Formula & Symmetry & Theory & Formation energy per atom [eV atom⁻¹] \\
\hline
Ba1 Hf1 Sn1 Te5 & P2_1/m & DFT-r2SCAN & -0.9 \\